Computed values

Calculations on ordered RhSn0.5Ge0.5 (P21/c) with r2SCAN yield a principal component of the electric field gradient at the tin site of 9.74 ×10²¹ V/m², an EFG asymmetry (Sn) of 0.94, a principal component of the electric field gradient at the germanium site of -6.62 ×10²¹ V/m², an EFG asymmetry (Ge) of 0.80, an absolute value of the nuclear quadrupole coupling constant of germanium of 31.4 MHz and a highest ν_NQR(Ge) of 4.95 MHz.
Calculations on NaAgGaF6 (P42nm) with r2SCAN yield a principal component of the electric field gradient at the gallium site of -3.88 ×10²¹ V/m², an EFG asymmetry (Ga) of 0.47, an absolute value of the nuclear quadrupole coupling constant of gallium of 16.0 MHz and a highest ν_NQR(Ga) of 8.31 MHz.
Calculations on NaSi3BO8 (P-1) with r2SCAN yield a principal component of the electric field gradient at the sodium site of 1.18 ×10²¹ V/m², an EFG asymmetry (Na) of 0.63, an absolute value of the nuclear quadrupole coupling constant of sodium of 2.96 MHz, a highest ν_NQR(Na) of 1.58 MHz, a principal component of the electric field gradient at the boron site of -0.27 ×10²¹ V/m² and an EFG asymmetry (B) of 0.46.
With r2SCAN, we obtain for U2CoC2H (Immm) a principal component of the electric field gradient at the cobalt site of -10.3 ×10²¹ V/m², an EFG asymmetry (Co) of 0.40, an absolute value of the nuclear quadrupole coupling constant of cobalt of 105 MHz, a highest ν_NQR(Co) of 22.1 MHz, a principal component of the electric field gradient at the carbon site of -0.17 ×10²¹ V/m² and an EFG asymmetry (C) of 0.19.